2×1 reconstruction of the clean Si(001) surface, reaction H2O(g) → OH* + H* (dissociative adsorption) at the two atoms of one dimer (bare Ge and bare Ge), 2.36 nm² simulation cell by r2SCAN+rVV10 → TS distance between the O and Ge atoms that become bonded 1.94 Å, TS distance between the H and Ge atoms that become bonded 1.76 Å, TS bond length of the O–H bond that is cleaved 1.40 Å, minimum possible magnitude of the imaginary frequency at the saddle point 1235 1/cm